Simulation summary

1. PbRhTeO6 (space group P-31c, No. 163): DFT (r2SCAN) conduction-band effective mass parallel to the ab plane 5.4 m0, electron effective mass along the c axis 8.6 m0
2. CdI2 (space group R-3m): r²SCAN+rVV10 conduction-band effective mass parallel to the ab plane 0.45 m0, electron effective mass along the c axis 1.8 m0
3. Sc2HfS5 (space group Cmcm, No. 63): DFT (r2SCAN) electron effective mass along [100] 0.69 m0, electron effective mass along the b axis 1.1 m0, electron effective mass along the c axis 1.3 m0
4. LiNpSn2Br8 (space group P2/m): r²SCAN+rVV10 electron effective mass at 20° from [10−1] 18 m0, m_e* at 22° from the (100) plane normal 47 m0
5. C17H17BrN2 (space group P-1, No. 2): r²SCAN+rVV10 electron effective mass at 10° from the a axis 3.9 m0, electron m* at 14° relative to the a–b plane normal 5.4 m0, conduction-band effective mass 5° off the ac-plane normal 6.6 m0
6. Rb2K2IrO4 (space group C2/m, No. 12): DFT (r2SCAN) electron m* at 6° relative to the a–b plane normal 4.0 m0, electron effective mass at 6° from the a axis 22 m0, electron effective mass along the b axis 37 m0
7. barium orthotellurate (space group P21/c, No. 14): DFT (r2SCAN) electron m* at 11° relative to the a–b plane normal 0.63 m0, electron effective mass along the b axis 0.66 m0, electron effective mass at 11° from the a axis 0.71 m0
8. Na2LiBiMg2O6 (space group C2/m, No. 12): DFT (r2SCAN) effective electron mass along a* 0.48 m0, electron effective mass along the b axis 0.50 m0, electron effective mass along the c axis 0.73 m0
9. FePSe (space group P21/c): DFT (r2SCAN) m_e* at 19° from the (100) plane normal 1.2 m0, electron effective mass at 19° from the c axis 2.8 m0, electron effective mass along the b axis 3.4 m0
10. YVCo2Sb2 (space group Pmn21, No. 31): DFT (r2SCAN) electron effective mass along [100] 1.6 m0, electron effective mass along the c axis 1.7 m0, electron effective mass along the b axis 10 m0
11. Li2MgPd3O8 (space group R-3m, No. 166): DFT (r2SCAN) conduction-band effective mass parallel to the ab plane 1.7 m0, electron effective mass along the c axis 1.3 m0
12. CoMn2O6 (space group Cmce, No. 64): r²SCAN+U+rVV10 electron effective mass along [100] 1.3 m0, electron effective mass along the c axis 1.5 m0, electron effective mass along the b axis 1.6 m0
13. C16H13Cl2FN2OS (space group P-1, No. 2): r²SCAN+rVV10 electron effective mass at 9° from [1−10] 10 m0, electron effective mass at 14° from [110] 48 m0
14. Na2Sc2TcO6 (space group C2/m, No. 12): DFT (r2SCAN) electron effective mass along [100] 2.7 m0, electron effective mass along the b axis 3.6 m0
15. LaHoPdSe3 (space group P21/m, No. 11): DFT (r2SCAN) m_e* at 7° from the (100) plane normal 0.27 m0, electron effective mass along the b axis 0.34 m0, electron effective mass at 7° from the c axis 2.9 m0
16. KAmGeS4 (space group P21, No. 4): r²SCAN+rVV10 electron m* at 17° relative to the a–b plane normal 7.6 m0, electron effective mass along the b axis 12 m0, electron effective mass at 17° from the a axis 14 m0
17. C36H28N2NiO2 (space group P-1, No. 2): r²SCAN+rVV10 electron effective mass at 3° from the c axis 2.6 m0, electron effective mass at 16° from the a axis 15 m0, conduction-band effective mass 16° off the ac-plane normal 31 m0
18. AgIrS2 (space group P63/mmc, No. 194): DFT (r2SCAN) conduction-band effective mass parallel to the ab plane 0.37 m0, electron effective mass along the c axis 0.31 m0
19. RbKAs3 (space group Fmmm, No. 69): r²SCAN+rVV10 electron effective mass along [100] 0.30 m0, electron effective mass along the c axis 1.2 m0, electron effective mass along the b axis 2.2 m0
20. Rb2DyYS4 (space group P2/m, No. 10): r²SCAN+rVV10 electron m* at 5° relative to the a–b plane normal 0.69 m0, electron mass transverse to that direction 0.51 m0
21. Y4AlSbS9 (space group Aea2, No. 41): DFT (r2SCAN) electron effective mass along the b axis 1.5 m0, electron effective mass along the c axis 2.8 m0, electron effective mass along [100] 8.3 m0
22. BaCaBiBr (space group R-3m): r²SCAN+rVV10 conduction-band effective mass parallel to the ab plane 0.67 m0, electron effective mass along the c axis 0.97 m0
23. SrAg2Ta2O7 (space group Immm): DFT (r2SCAN) electron effective mass along the c axis 0.41 m0, electron effective mass along the b axis 0.71 m0, electron effective mass along [100] 0.78 m0
24. Li2CeNpSe4 (space group P2/m, No. 10): DFT (r2SCAN) electron effective mass along the b axis 0.47 m0, electron effective mass at 15° from the c axis 0.48 m0, m_e* at 15° from the (100) plane normal 0.65 m0
25. Eu2TeI2 (space group R-3m): r²SCAN+rVV10 conduction-band effective mass parallel to the ab plane 0.38 m0
26. Tl4Pm3HoS8 (space group R-3m, No. 166): r²SCAN+rVV10 conduction-band effective mass parallel to the ab plane 0.70 m0, electron effective mass along the c axis 6.9 m0
27. CsAgBeCl4 (space group P21/m, No. 11): r²SCAN+rVV10 electron effective mass at 4° from the a axis 0.45 m0, electron effective mass along the b axis 0.49 m0, electron m* at 4° relative to the a–b plane normal 0.83 m0
28. Ba2ZrTe4 (space group P21/m, No. 11): r²SCAN+rVV10 electron m* at 3° relative to the a–b plane normal 0.74 m0, electron effective mass along the b axis 0.75 m0, electron effective mass at 3° from the a axis 2.2 m0
29. Cd2Pd3O8 (space group R-3m, No. 166): DFT (r2SCAN) conduction-band effective mass parallel to the ab plane 1.2 m0, electron effective mass along the c axis 1.4 m0
30. BaAu2(SO4)4 (space group C2/m): DFT (r2SCAN) electron effective mass at 9° from [101] 13 m0, electron effective mass along the b axis 16 m0
31. C9H12Cu2N8O3 (space group P-1, No. 2): r²SCAN+rVV10 electron effective mass along [100] 40 m0
32. PbZrS3 (space group Pnma, No. 62): DFT (r2SCAN) electron effective mass along the b axis 0.34 m0, electron effective mass along [100] 4.9 m0, electron effective mass along the c axis 5.5 m0